Simulation summary

Ir(EtCp)(cod) adsorbed on Al/Ir-terminated IrAl(110), cod: 1,5-cyclooctadiene
functional: r²SCAN+rVV10//rev-vdW-DF2
remark: the same calculation in rev-vdW-DF2 missed its lab check on binding energies
adsorption free energy in the harmonic approximation at 200 °C and 10 Pa: 0.22 eV
adsorption free energy in the harmonic approximation at 300 °C and 10 Pa: 0.51 eV
adsorption free energy in the harmonic approximation at 400 °C and 10 Pa: 0.79 eV